First-principles data

PBEsol gives the band of the Si-H stretch of SiH bonded to three Si (one mode per cell) at the reacting site before the step H* + H* → H2(g) (at neighbouring atoms of two dimers in one row (Si-H and Ge-H)) on otherwise uncovered (001) face of silicon in its 2×1 reconstruction (2.4 nm² cell) a harmonic wavenumber of 2098 1/cm.
transition-state theory on ωB97M-V//r²SCAN+rVV10 gives (cyclopentadienyl)tris(dimethylamido)hafnium adsorbed on a full inhibitor layer of ethanethiol (bound by EtSH + OH* → C2H5S* + H2O; 3.3 per nm²) on amorphous HfO₂ surface bearing 6.7 OH groups per nm² (1.19 nm² cell) (remark: not checked against measurements; one patch of a glass that a learned potential made; with estimated vibrations) an Arrhenius activation energy of molecular desorption at 250 °C of 0.93 eV, a 150 °C rate constant for desorption as the intact molecule, as log10(k/s⁻¹) of 8.0, a 250 °C rate constant for desorption as the intact molecule, as log10(k/s⁻¹) of 10.2 and a 350 °C rate constant for desorption as the intact molecule, as log10(k/s⁻¹) of 11.6.